compound, case, theory, remark, net Rh loading per cycle at T = 100 °C [atoms/nm²]
"thermally activated atomic layer deposition of Rh on rhodium (111) from Rh(hexafluoroacetylacetonato)(CO)2, NH3 and H2 dosed in that order", "doses: 10 Pa for 2 s then 100 Pa for 10 s then 100 Pa for 10 s, with 5 s purges, hfac: hexafluoroacetylacetonate", a mean-field microkinetic model on optB88-vdW//rev-vdW-DF2 (worse than guessing on published processes), "this model missed its lab check; the model has no sink for the precursor's carbon, so any that stays limits growth; no growth of Rh, with solid C favoured; that may be false, as this functional puts deposition too far uphill", 0.072